Calculated properties

## In2SbI, 2D sheet
GGA-PBEsol results
hole effective mass (harmonic mean over directions): 0.160 mₑ